{"formula": "Sc3HfZr2Ru3Ir3", "sg": "Imm2", "xc": "r2SCAN", "calculated band gap Eg [eV]": 0.00}
{"formula": "potassium copper telluride (KCuTe)", "sg": "P-6m2", "case": "(11-20) surface, t_film = 6.6 Å", "xc": "HISS", "calculated band gap Eg [eV]": 2.68}
{"formula": "TiIr2In", "sg": "P4/mmm", "case": "(110) surface, 4.2 Å film", "xc": "HSE06", "calculated band gap Eg [eV]": 0.00}
{"formula": "TaMo7", "sg": "R-3m", "case": "(10-10) surface, 3.9 Å film", "xc": "HSE12s", "calculated band gap Eg [eV]": 0.00}
{"formula": "Sr-Ag-Zn compound Sr5AgZn4", "sg": "P4/mmm", "case": "(1 0 1) surface, t_film = 7.5 Å", "xc": "HSE06", "calculated band gap Eg [eV]": 0.00}
{"formula": "Sr-Mg-Zn compound SrMg2Zn2", "sg": "I4/mmm", "xc": "HSE06", "calculated band gap Eg [eV]": 0.00}
{"formula": "Fe6Mn2Co", "sg": "R-3", "xc": "HSE06", "calculated band gap Eg [eV]": 0.00}
{"formula": "strontium palladium zinc germanide (SrPdZnGe2)", "sg": "I-4m2", "case": "(1 0 0) surface, t_film = 4.3 Å", "xc": "HSE06", "calculated band gap Eg [eV]": 0.00}
{"formula": "silver silicide (Ag4Si)", "sg": "P-421c", "case": "(0 0 1) surface, t_film = 8.6 Å", "xc": "HSE06", "calculated band gap Eg [eV]": 0.00}
{"formula": "Fe-Pt compound Fe4Pt", "sg": "I4/m", "case": "(1 1 0) surface, t_film = 4.6 Å", "xc": "HSE06", "calculated band gap Eg [eV]": 0.00}
{"formula": "NiPtBi2", "sg": "P-3m1", "case": "(11-20) surface, 6.4 Å film", "xc": "HSE06", "calculated band gap Eg [eV]": 0.00}
{"formula": "Ta-V-Cr-Mn compound Ta7VCr2Mn2", "sg": "I4mm", "xc": "PBEsol+DMFT", "calculated band gap Eg [eV]": 0.00}